At the RPA+ on r2SCAN's orbitals level, nitrogen-vacancy-assisted migration of nitrogen-site phosphorus in wurtzite gallium(III) nitride (charge state +1) (remark: this method missed its lab check) shows a migration energy for three-dimensional diffusion of 4.43 eV.
According to RPA+ on r2SCAN's orbitals, interstitial bromine diffusion in zincblende gallium(III) phosphide (charge state -1) (remark: The lowest form's or the saddle's largest moves, in the smaller cell and then in HSE06, add up to over 0.8 Å, so HSE06's value is less sure; not checked against measurements) has a migration energy for three-dimensional diffusion of 1.18 eV.
According to r²SCAN, interstitial helium diffusion in α-quartz germanium oxide (charge state 0) (remark: this method missed its lab check) has a migration barrier along [0 0 1] of 0.16 eV.
According to HSE06, interstitial potassium diffusion in diamond-cubic elemental silicon (charge state +1) has a migration energy for three-dimensional diffusion of 1.51 eV.
At the RPA+ on HSE06's orbitals level, K migration by the interstitial mechanism in Al2O3 (θ-phase, charge +1) (remark: this method missed its lab check) shows a migration barrier along [0 1 0] of 0.76 eV.
According to HSE06, Li migration by the interstitial mechanism in Ge (Fd-3m) (diamond-cubic, charge +1) has a migration barrier in all three dimensions of 0.47 eV.
According to r2SCAN on a learned potential's paths, barium vacancy diffusion in Ba3V2O8 (barium orthovanadate) (R-3m) (ion charge: 2, path: the easiest) has a migration barrier Em of 0.98 eV.
At the HSE06 level, Sb migration by the interstitial mechanism in SiC (4H, charge +3) (remark: this method missed its lab check) shows a (0 0 1) in-plane migration barrier of 3.90 eV.
At the r2SCAN on a learned potential's paths level, barium vacancy diffusion in Ba2CrNbS6 (C2/m) (ion charge: 2, path: the easiest) shows a migration barrier Em of 1.81 eV.
At the HSE06 level, interstitial carbon diffusion in hexagonal boron nitride (charge state -2) (remark: this method missed its lab check) shows a (0 0 1) in-plane migration barrier of 1.02 eV.
According to r2SCAN+rVV10 on a learned potential's paths, interstitial arsenic diffusion in CuAu-I-type GaSb0.5As0.5 (path: the easiest) has a migration barrier Em of 0.91 eV.
At the HSE06 level, interstitial sulfur diffusion in zircon-type hafnium orthosilicate (I41/amd) (charge state -2) (remark: In r2SCAN a form with the displaced host atom further from the guest, or the host further rearranged, lies up to 0.7 eV below the lowest compact form) shows a migration barrier along [0 0 1] of 0.36 eV.
At the r²SCAN level, interstitial copper diffusion in ordered zincblende Si0.5Ge0.5 (charge state 0, unpaired electrons: 1) (remark: At the lowest form or the saddle a carrier is only weakly bound, and spreads over much of the supercell; The lowest form's or the saddle's largest moves, in the smaller cell and then in HSE06, add up to over 0.8 Å, so HSE06's value is less sure) shows a migration energy for three-dimensional diffusion of 0.35 eV.
At the r²SCAN level, B migration by the interstitial mechanism in ZrO2 (tetragonal, charge +3) (remark: With this defect the whole of the smaller supercell can distort from the tetragonal structure, and fall in r2SCAN by 0.2 eV; this method missed its lab check) shows a (0 0 1) in-plane migration barrier of 1.14 eV.
According to HSE06, titanium-vacancy-assisted migration of titanium-site yttrium in anatase titania (I41/amd) (charge state -5) (remark: The guest and the vacancy have formal charges of one sign, so they may repel, and be kept together only by the definition) has a migration barrier along [0 1 0] of 2.26 eV and a highest transition-state energy among solute hops of 1.97 eV.
At the r²SCAN level, interstitial silicon diffusion in polar orthorhombic hafnium dioxide (Pca21) (charge state +4) shows a migration barrier along [0 0 1] of 1.78 eV, an upper bound on the migration barrier in the (0 1 0) plane of 2.40 eV and an upper-bound migration barrier for 3D percolation of 3.65 eV.
According to RPA+ on HSE06's orbitals, Si migration by the vacancy mechanism in Y2O3 (bixbyite, on Y's site, paired with a vacancy of Y, charge -2) (remark: this method missed its lab check) has a migration energy for three-dimensional diffusion of 2.88 eV.
At the RPA+ on r2SCAN's orbitals level, interstitial vanadium diffusion in zincblende indium(III) phosphide (charge state +3, unpaired electrons: 2) (remark: The program warned of excitonic_instability at the lowest form or on the highest hop, so an electronic state may not be the lowest) shows a migration energy for three-dimensional diffusion of 1.23 eV.
According to CCSD(T) embedded in RPA+, interstitial oxygen diffusion in β-trisilicon tetranitride (charge state -2) (remark: this method missed its lab check) has a migration barrier along [0 0 1] of 0.51 eV.
At the HSE06 level, interstitial boron diffusion in zincblende zinc(II) selenide (charge state +1) (remark: this method missed its lab check) shows a migration energy for three-dimensional diffusion of 0.79 eV.
According to r²SCAN, interstitial sodium diffusion in ordered zincblende In0.5Ga0.5As (charge state +1) has a (0 0 1) in-plane migration barrier of 0.81 eV.
At the HSE06 level, interstitial lithium diffusion in zincblende zinc telluride (F-43m) (charge state +1) shows a migration barrier in all three dimensions of 0.34 eV.
According to r²SCAN, interstitial silver diffusion in zincblende gallium(III) arsenide (F-43m) (charge state +1) has a migration barrier in all three dimensions of 0.28 eV.
At the RPA+ on r2SCAN's orbitals level, sodium vacancy diffusion in rocksalt table salt (charge state -1) shows an activation energy for one nearest-neighbor hop (3.97 Å) of 0.67 eV.
According to r²SCAN, interstitial tin diffusion in rocksalt magnesia (Fm-3m) (charge state +4) has a migration barrier in all three dimensions of 3.37 eV.
At the RPA+ on r2SCAN's orbitals level, Cu migration by the interstitial mechanism in BeO (wurtzite, charge +1) (remark: this method missed its lab check) shows a (0 0 1) in-plane migration barrier of 0.47 eV.
According to r²SCAN, interstitial zinc diffusion in β-gallia (charge state +2) (remark: this method missed its lab check) has a migration barrier along [0 1 0] of 0.55 eV.
At the HSE06 level, interstitial nitrogen diffusion in zincblende boron monoarsenide (charge state -1) (remark: this method missed its lab check) shows a migration energy for three-dimensional diffusion of 1.59 eV.
At the r2SCAN on a learned potential's paths level, calcium vacancy diffusion in Ca6AuIn2 (P42/mnm) (path: the easiest) shows a migration barrier Em of 0.75 eV.
According to HSE06, Ga migration by the interstitial mechanism in AlN (wurtzite, charge +3) (remark: this method missed its lab check) has a (0 0 1) in-plane migration barrier of 1.45 eV.
At the HSE06 level, interstitial antimony diffusion in zircon-type ZrSiO4 (I41/amd) (charge state +3) shows a migration barrier along [0 0 1] of 1.90 eV.
At the r2SCAN on a learned potential's paths level, O migration by the vacancy mechanism in rock-salt CaO (Fm-3m) (charge: -2, path: the easiest) shows a migration barrier Em of 1.95 eV.